crystal & symmetry & case & method & remark & surface energy per unit area [J/m2] & experimental value \\
\hline
HgBeS2 & I-42d & (103) surface & r²SCAN & - & 0.54 & - \\
TiVTc₂ & Fm3̄m & (210) surface & r²SCAN & - & 3.17 & - \\
thortveitite-type cadmium pyrovanadate & - & (110) surface & r²SCAN & - & 0.53 & - \\
MnFeSn₄ & I422 & (312) surface & r²SCAN & - & 0.80 & - \\
cubic VFeSb & - & (110) surface & r²SCAN & - & 1.48 & - \\
MgNi₂Sb & P6₃/mmc & (112̄0) surface, spin polarization neglected & r²SCAN & - & 1.26 & - \\
Ba₂YInTe₅ & Cmc2₁ & (010) surface & r²SCAN & - & 0.30 & - \\
Al₅Sb₃Te₃ & Pmm2 & (110) surface & r2SCAN+rVV10 & - & 0.69 & - \\
Ga16Mo7O42(SO6) & Fmmm & (010) surface & r²SCAN & - & 0.74 & - \\
cubic barium titanium oxide & Pm3̄m & (211) surface & r2SCAN+rVV10 & - & 1.20 & - \\
KNaGdNbO5 & P4/nmm & (111) surface & r²SCAN & - & 0.69 & - \\
CaF2-type nickel disilicide & - & (110) surface, spin polarization neglected & LDA & - & 1.41 & - \\
Hf4AlN2 & Cmcm & (130) surface & PBEsol & - & 1.87 & - \\
Ca₇MgZr₈(BO₃)₁₆ & R3̄ & (101̄4) surface & r²SCAN & - & 0.94 & - \\
AgCuZnGeTe₄ & I4̄ & (121) surface & r²SCAN & - & 0.35 & - \\
A15 Nb₃Sb & - & (210) surface & r²SCAN & - & 2.16 & - \\
InI₂Br & P1 & (111̄) surface & r2SCAN+rVV10 & - & 0.23 & - \\
CaMgGe & Pnma & (210) surface & r²SCAN & - & 0.91 & - \\
Mn3FeS6 & R-3 & (11-20) surface & r2SCAN+rVV10 & - & 0.70 & - \\
α-germanium(IV) nitride & - & (101̄0) surface & r²SCAN & - & 2.32 & - \\
Ir₄Al₁₃ & C2/m & (201̄) surface & r²SCAN & perhaps lowered by a distortion & 1.34 & - \\
Bi₃SbTe₆ & R3m & (101̄7) surface & r²SCAN & may be polar & 0.34 & - \\
In₂SnSe & P3̄m1 & (0001) surface & r2SCAN+rVV10 & - & 0.30 & - \\
C16 Zr₂Ni & - & (100) surface, spin polarization neglected & r²SCAN & - & 1.97 & - \\
YHf₂B₆ & P6/mmm & (101̄0) surface & r²SCAN & - & 3.00 & - \\
hexagonal gallium(III) phosphide & - & (101̄0) surface & r²SCAN & - & 0.78 & GaP (zinc-blende, F-43m): surface energy = 1.9 J/m² ((110) face) \\
NaHf₃Te₆ & C2/m & (001) surface & r2SCAN+rVV10 & - & 0.24 & - \\
Rb₂Pb₂O₃ & I2₁3 & (100) surface & r2SCAN+rVV10 & - & 0.53 & - \\
Ti₄WIr₃ & I4/mmm & (103) surface & r²SCAN & - & 2.66 & - \\
CaTi3N & P4/mmm & (001) surface & r²SCAN & - & 0.96 & - \\
MgZr₈ & Cmcm & (221) surface & PBEsol & - & 1.72 & - \\
TaReSi & Ima2 & (231) surface & r²SCAN & - & 2.26 & - \\